a mean-field microkinetic model on RPBE//rev-vdW-DF2 (worse than guessing on published processes) run on thermal ALD of Ru on Ru(0001) from Ru(C6H6)(chd), then H2O, doses: 10 Pa for 2 s then 100 Pa for 10 s, with 5 s purges, chd: 1,3-cyclohexadiene (remark: this model missed its lab check; the model has no sink for the precursor's carbon, so any that stays limits growth; no growth of Ru; that may be false, as this functional puts deposition too far uphill) finished: net areal density of Ru atoms added per cycle at 100 °C = 0.00 atoms/nm², net areal density of Ru atoms added per cycle at 200 °C = 0.00 atoms/nm², net areal density of Ru atoms added per cycle at 300 °C = 0.00 atoms/nm², net areal density of Ru atoms added per cycle at 400 °C = 0.00 atoms/nm²